Q: What does RPBE give for a Si dangling bond (backed by two Si and one Ge, a model of the Pb1 centre) near the interface of SiO2 on Si0.5Ge0.5(001) with the in-plane lattice parameter of the Si0.5Ge0.5 fixed to that of Si (1.0 Å into the Si0.5Ge0.5 from interface 1, total charge 0, reaction: Si• + NH3 → Si-NH2 + H) (remark: one path at one site in one model; the bonds that change differ from those named; the released atom ends up bonded, not free; not checked against measurements)?
A: The energy barrier from the initial state to the transition state is 1.59 eV.

Q: What does HSE06 give for a germanium dangling bond back-bonded to three oxygen atoms near the interface of GeO2 with Ge(001) (3.7 Å into the amorphous GeO2 from interface 2, total charge 0, reaction: Ge-Cl + H2O → Ge-OH + HCl) (remark: one path at one site in one model; not checked against measurements)?
A: The energy barrier from the initial state to the transition state is 0.66 eV, the backward barrier is 1.08 eV and the total-energy change from initial to final state is -0.42 eV.

Task: estimate the r2SCAN result for a Si dangling bond, Si_3 backbonds, near the SiO2/Si0.75Ge0.25(001) interface with Si0.75Ge0.25 pseudomorphic to Si (0.8 Å into the Si0.75Ge0.25 from interface 2, total charge 0, reaction: Si-F → bare Si + F in a nearby bond) (remark: one path at one site in one model; the bonds that change differ from those named; a lower spin state wasn't relaxed; not checked against measurements).
Answer: energy barrier from the initial state to the transition state 2.47 eV

Q: What does RPBE give for a regular Si-O bond near the interface of SiO2-covered polar 4H-SiC faces (model 4) (1.4 Å into the amorphous SiO2 from interface 1, the Si face, (0001), of 4H-SiC against SiO2, total charge 0, reaction: Si-O + H2O → Si-OH + H-O) (remark: one path at one site in one model; not checked against measurements)?
A: The energy barrier from the initial state to the transition state is 1.60 eV, the backward barrier is 0.51 eV and the total-energy change from initial to final state is 1.09 eV.